## TiNb (space group P-3m1, No. 164), superlattice with a 2 + 2 repeat
HSE06 results
mean density of states in a window of roughly ±0.4 eV centred on EF: 0.972 states/eV per atom

## ordered RbZnAs0.5P0.5 (space group P-6m2, No. 187), superlattice with a 1 + 1 repeat
HSE06 results
average electron effective mass: 0.13 m0

## Pd5Sn (space group Cmmm)
rMS-RPBEl results
reflectivity at 589 nm: 61.68 %
refractive index at 589 nm: 2.363
optical constant k at λ = 589 nm: 3.655
refractive index at 193 nm: 1.320
optical constant k at λ = 193 nm: 1.636

## IrCo4 (space group I4/m)
SevenNet-l3i5 (machine-learned potential) results
average volume per atom: 11.4 Å3/atom

## SrLi2O2 (space group I41/amd)
MACE-MPA-0 (machine-learned potential) results
average volume per atom: 14.1 Å3/atom

## In3Ga3P4As2 (space group C222, No. 21), superlattice with a 1 + 1 repeat
r2SCAN results
average volume per atom: 23.7 Å3/atom

## Ca2SnPbAsP (space group P4mm, No. 99), superlattice with a 1 + 1 repeat
r2SCAN results
mean density of states in a window of roughly ±0.4 eV centred on EF: 0.219 states/eV per atom
shear modulus (VRH average): 26.45 GPa
isotropic Young's modulus in the Voigt–Reuss–Hill (VRH) scheme: 66.56 GPa
c11: 79.72 GPa
c12: 48.80 GPa
c13: 17.58 GPa

## CaCuSb (space group F-43m, No. 216)
r2SCAN results
crystallographic density Dx: 5.448 g/cc
mean NN distance: 2.815 Å
cell parameter a: 6.501 Å
average distance from Sb to its 4 nearest neighbors: 2.815 Å

## V2GaC (space group P63/mmc)
PBEsol+DMFT results
largest persistent d-electron local moment in the paramagnet: 0.137 Bohr magnetons
highest instantaneous on-site magnetic moment of the d electrons: 1.795 Bohr magnetons
quasiparticle mass enhancement factor m*/mb: 1.215

## TaFe4Zn (space group F-43m, No. 216)
HSE06 results
remark: doubtful: it includes the strain energy of another functional's geometry
formation energy: 0.20 eV/atom

## Mg2RuCu (space group P4/mmm, No. 123)
HSE06 results
average volume per atom: 14.9 Å3/atom

## AlAg (space group P-6m2, No. 187), superlattice with a 3 + 3 repeat
rSCAN results
calculated bandgap: 0.00 eV

## beta-HgS (space group F-43m, No. 216)
CHGNet 0.3.0 (machine-learned potential) results
shear modulus (VRH average): 13.89 GPa
isotropic Young's modulus in the Voigt–Reuss–Hill (VRH) scheme: 38.66 GPa
c11: 73.37 GPa
c12: 52.24 GPa
c44: 16.69 GPa
Poisson's ratio νH in the Hill approximation: 0.391
observed: C11 81.3 GPa (β, 300 K), C12 62.2 GPa (β, 300 K), C44 26.4 GPa (cubic)

## Ir2Sn2SeS (space group P-1), 4 + 4 superlattice
PET-OMat-S (machine-learned potential) results
shear modulus (VRH average): 63.03 GPa
isotropic Young's modulus in the Voigt–Reuss–Hill (VRH) scheme: 160.4 GPa
Poisson's ratio νH in the Hill approximation: 0.273
longitudinal sound speed in the polycrystalline material: 4.462 km/s
transverse acoustic velocity vT in polycrystalline form: 2.495 km/s
ΘD (elastic): 304.5 K

## inverse Heusler Mn2CoSi (space group F-43m)
PBEsol results
magnetization M: 0.75 Bohr magnetons per atom

## BaPtGaGe2 (space group I4mm, No. 107)
r²SCAN+SOC results
remark: doubtful: it includes the strain energy of another functional's geometry
formation energy: -0.69 eV/atom